Computed values

La2GaAl2Si in P-6m2 / r2SCAN meta-GGA / unscreened plasma energy of free electrons 3.64 eV / least unscreened plasma energy over polarisations 3.10 eV / lowest plasmon 13.33 eV / sunlight absorbed by an opaque piece 49 % / daylight through a 10 nm film 25 % / width of hyperbolic range 0.00 eV
C2 Ga2 Ti3 V1 in P3m1 / r2SCAN meta-GGA / unscreened plasma energy of free electrons 3.07 eV / least unscreened plasma energy over polarisations 2.32 eV / lowest plasmon 17.17 eV / sunlight absorbed by an opaque piece 47 % / daylight through a 10 nm film 22 % / width of hyperbolic range 0.00 eV
BiIn2S4 in Imma / r2SCAN+rVV10 / unscreened plasma energy of free electrons 3.17 eV / least unscreened plasma energy over polarisations 2.75 eV / lowest plasmon 1.19 eV / width of clear window above plasmon 0.00 eV / sunlight absorbed by an opaque piece 70 % / daylight through a 10 nm film 69 %
Zr3Cu4Zn4 in Immm / r2SCAN meta-GGA / unscreened plasma energy of free electrons 4.32 eV / least unscreened plasma energy over polarisations 2.47 eV / lowest plasmon 14.47 eV / plasmonic quality −ε1/ε2 at 633 nm 0.48 / sunlight absorbed by an opaque piece 37 % / daylight through a 10 nm film 28 %
Li2 O1 Sb1 Sc1 in P4/mmm / r2SCAN meta-GGA / unscreened plasma energy of free electrons 1.35 eV / least unscreened plasma energy over polarisations 0.91 eV / lowest plasmon 13.00 eV / sunlight absorbed by an opaque piece 66 % / daylight through a 10 nm film 44 % / width of hyperbolic range 0.00 eV
B2 In1 Pt7 in C222 / r2SCAN meta-GGA / unscreened plasma energy of free electrons 4.07 eV / least unscreened plasma energy over polarisations 2.90 eV / lowest plasmon 21.52 eV / plasmonic quality −ε1/ε2 at 633 nm 0.08 / sunlight absorbed by an opaque piece 39 % / daylight through a 10 nm film 22 %
Ru2VGa in P4/mmm / r2SCAN meta-GGA / unscreened plasma energy of free electrons 4.04 eV / least unscreened plasma energy over polarisations 2.49 eV / lowest plasmon 20.21 eV / sunlight absorbed by an opaque piece 42 % / daylight through a 10 nm film 9 % / width of hyperbolic range 0.11 eV
BaSrAg10 in Pmmm / r2SCAN meta-GGA / unscreened plasma energy of free electrons 5.30 eV / least unscreened plasma energy over polarisations 4.17 eV / lowest plasmon 3.39 eV / width of clear window above plasmon 0.01 eV / plasmonic quality −ε1/ε2 at 633 nm 1.7 / sunlight absorbed by an opaque piece 24 %
Fe1 Ni1 P2 Sc1 in I-4m2 / r2SCAN meta-GGA / unscreened plasma energy of free electrons 4.09 eV / least unscreened plasma energy over polarisations 3.71 eV / lowest plasmon 19.71 eV / sunlight absorbed by an opaque piece 48 % / daylight through a 10 nm film 29 % / width of hyperbolic range 0.00 eV
Co1 Ru5 V4 in P4/mmm / r2SCAN meta-GGA / unscreened plasma energy of free electrons 4.18 eV / least unscreened plasma energy over polarisations 3.04 eV / lowest plasmon 10.84 eV / sunlight absorbed by an opaque piece 36 % / daylight through a 10 nm film 10 % / width of hyperbolic range 0.00 eV
Mg3 Zn2 in P42/mnm / r2SCAN meta-GGA / unscreened plasma energy of free electrons 5.88 eV / lowest plasmon 11.73 eV / plasmonic quality −ε1/ε2 at 633 nm 1.4 / sunlight absorbed by an opaque piece 17 % / daylight through a 10 nm film 16 % / width of hyperbolic range 0.00 eV
In5 Mg1 in Cmmm / r2SCAN meta-GGA / unscreened plasma energy of free electrons 8.32 eV / least unscreened plasma energy over polarisations 7.82 eV / lowest plasmon 11.30 eV / plasmonic quality −ε1/ε2 at 633 nm 2.8 / sunlight absorbed by an opaque piece 9 % / daylight through a 10 nm film 14 %